At the transition-state theory on ωB97M-V//r2SCAN+rVV10 level, the reaction O-H* + HfCp(NMe2)3 → O-Hf(C5H5)(NMe2)2* + HNMe2 (HfCp(NMe2)3 = (cyclopentadienyl)tris(dimethylamido)hafnium) at a full inhibitor layer of octylphosphonic acid (bound by OctPO3H2 + OH* → PC8H17O3* + H* + H2O; 5.0 per nm²) on a-HfO₂ with an OH site density of 6.7 sites/nm² (10 Pa gas pressure, 1.19 nm² cell) (remark: not checked against measurements; a structure isn't fully relaxed; from a constrained structure, not a true saddle; one patch of a glass that a learned potential made; the reference layer relaxed to a lower form; with estimated vibrations) shows a log10 of the rate constant from the adsorbed state in s⁻¹ at 250 °C of -158.6.
At the transition-state theory on rev-vdW-DF2//r2SCAN+rVV10 level, the reaction [C2H6N]* + HfI4 → I* + [C2H6N]HfI3 at a full inhibitor layer of bis(dimethylamino)dimethylsilane (bound by SiMe2(NMe2)2 → SiC4H12N* + C2H6N*; 1.3 per nm²) on clean (110) facet of W (10 Pa gas pressure, 1.48 nm² cell) (remark: not checked against measurements; an unconfirmed saddle; with estimated vibrations) shows a log10 of the rate constant from the adsorbed state in s⁻¹ at 250 °C of 4.8 and a log10 of the reaction probability per surface collision at 250 °C of -9.2.
According to transition-state theory on HSE06-D3(BJ)//r2SCAN+rVV10, the reaction Si-H* + MoCl5 → Si-MoCl4* + HCl on β-Si₃N₄(0001) with 6.0 Si-H/nm² and 6.0 NH/nm² (10 Pa gas pressure, 1.50 nm² cell) (remark: r2SCAN+rVV10 missed its lab check on sticking probabilities; an approximate top, which may be no true saddle; includes a rearrangement of the surface; the adsorbed molecule has a nearly broken bond) has a log10 of the rate constant from the adsorbed state in s⁻¹ at 250 °C of -5.0.
At the transition-state theory on rev-vdW-DF2//r2SCAN+rVV10 level, the reaction Hf(MeCp)2Me2 → Hf(MeCp)2Me* + Me* (Hf(MeCp)2Me2 = dimethylbis(methylcyclopentadienyl)hafnium) on clean (0001) facet of Ru (10 Pa gas pressure, 1.57 nm² cell) (remark: this method missed its lab check on sticking probabilities; a higher saddle may lie on the way; a lower path may exist; the adsorbed molecule has a nearly broken bond; with estimated vibrations) shows a log10 of the rate constant from the adsorbed state in s⁻¹ at 250 °C of 10.7.
According to transition-state theory on rev-vdW-DF2//r2SCAN+rVV10, the reaction [C6H5N]H* + ZnEt2 → [C6H5N]ZnEt* + C2H6 (ZnEt2 = diethylzinc) at a full inhibitor layer of aniline (bound by aniline + OH* → C6H6N* + H2O; 4.5 per nm²), less one molecule per cell, on a-Al₂O₃ with an OH site density of 7.2 sites/nm² (10 Pa gas pressure, 1.11 nm² cell) (remark: not checked against measurements; an unconfirmed saddle; crowded by its periodic images; one patch of a glass that a learned potential made; the slab has a lower form; with estimated vibrations) has a log10 of the rate constant from the adsorbed state in s⁻¹ at 250 °C of -2.9.
According to transition-state theory on HSE06-D3(BJ)//r2SCAN+rVV10, the reaction Mo(PhEt)(PhEt·H)* + H2 → Mo(PhEt·H)(H2)* + PhEt (with the co-reactant's H-H bond parted) on amorphous SiO₂ with 4.1 OH per nm² after the reaction O-H* + Mo(PhEt)2 → O-Mo(PhEt)(PhEt·H)* (10 Pa gas pressure, 1.45 nm² cell) (remark: not checked against measurements; a lower path may exist; one patch of a glass that a learned potential made; the precursor's own reaction is doubtful; the slab has a lower form) has a log10 of the rate constant from the adsorbed state in s⁻¹ at 250 °C of 1.1.
According to transition-state theory on HSE06-D3(BJ)//r2SCAN+rVV10, the reaction MoO2Br* + H2 → (MoO2Br·H2)* (with its H-H bond parted) on amorphous MoO3 with 4.1 OH per nm² (a model of molybdenum's native oxide), carrying the product of O-H* + MoO2Br2 → O-MoO2Br* + HBr (1.46 nm² cell, gas at 10 Pa) (remark: not checked against measurements; a structure isn't fully relaxed; one patch of a glass that a learned potential made; the path was followed in a higher electronic state; the precursor's own reaction is doubtful; with estimated vibrations) has a log10 of the rate constant from the adsorbed state in s⁻¹ at 250 °C of -7.6.
At the transition-state theory on rev-vdW-DF2//r2SCAN+rVV10 level, the reaction HfCp(NMe2)3 → Hf(C5H5)(NMe2)2* + NMe2* (HfCp(NMe2)3 = (cyclopentadienyl)tris(dimethylamido)hafnium) at a full inhibitor layer of butyltrihydroxysilane (bound by Si(nBu)(OH)3 → SiC4H11O3* + ½ H2; 5.4 per nm²), less one molecule per cell, on clean (111) facet of Cu (10 Pa gas pressure, 1.48 nm² cell) (remark: not checked against measurements; a surface atom is drawn up, over an unknown barrier; from a constrained structure, not a true saddle; the inhibitors move aside, over an unknown barrier; the reference layer relaxed to a lower form; with estimated vibrations) shows a log10 of the rate constant from the adsorbed state in s⁻¹ at 250 °C of -29.0.
At the transition-state theory on rev-vdW-DF2//r2SCAN+rVV10 level, the reaction O-[C3H9Si]* + MoCl5 → O-MoCl4* + [C3H9Si]Cl at a full inhibitor layer of (dimethylamino)trimethylsilane (bound by SiMe3(NMe2) + H* → SiC3H9* + C2H7N; 3.4 per nm²) on Si(100)-2×1 fully covered by H–Si–Si–OH dimers with the same orientation along the row (10 Pa gas pressure, 1.18 nm² cell) (remark: not checked against measurements; an electron may have moved between the precursor and the surface; from a constrained structure, not a true saddle; with estimated vibrations) shows a log10 of the rate constant from the adsorbed state in s⁻¹ at 400 °C of -21.3.
At the transition-state theory on ωB97M-V//r2SCAN+rVV10 level, the reaction Ru(tmm)(CO)3 → Ru(tmm)(CO)2* + CO (Ru(tmm)(CO)3 = tricarbonyl(trimethylenemethane)ruthenium) at a full inhibitor layer of ethanol (bound by EtOH + OH* → C2H5O* + H2O; 4.5 per nm²) on hydroxylated monoclinic ZrO2(-111), with 4.5 bridging OH per nm² (1.33 nm² cell, gas at 10 Pa) (remark: not checked against measurements; a higher saddle may lie on the way; from a constrained structure, not a true saddle; the constraint may raise the top; with estimated vibrations) shows a log10 of the rate constant from the adsorbed state in s⁻¹ at 250 °C of -17.5.
According to transition-state theory on r2SCAN+rVV10, the reaction Hf(NMe2)4 → C8H23HfN4* + H* (by C-H scission; Hf(NMe2)4 = tetrakis(dimethylamido)hafnium) at a full inhibitor layer of 3-hexyne (bound by hexyne → C6H9* + H*; 2.6 per nm²) on clean (001) surface of C54-TiSi₂ (10 Pa gas pressure, 1.57 nm² cell) (remark: not checked against measurements; the slab has a lower form; with estimated vibrations) has a log10 of the rate constant from the adsorbed state in s⁻¹ at 250 °C of -7.5 and a log10 of the reaction probability per surface collision at 250 °C of -21.2.
According to transition-state theory on optB88-vdW//r2SCAN+rVV10, the reaction [C6H5N]H* + Ru(EtCp)2 → [C6H5N]Ru(EtCp)* + EtCpH (Ru(EtCp)2 = bis(ethylcyclopentadienyl)ruthenium) at a full inhibitor layer of aniline (bound by aniline + OH* → C6H6N* + H2O; 3.8 per nm²), less one molecule per cell, on disordered RuO₂ layer on Ru(0001), with 3.8 OH per nm² (a model of ruthenium's native oxide) (10 Pa gas pressure, 1.57 nm² cell) (remark: not checked against measurements; its electronic state is in doubt; one patch of a glass that a learned potential made; with estimated vibrations) has a log10 of the rate constant from the adsorbed state in s⁻¹ at 250 °C of -17.3.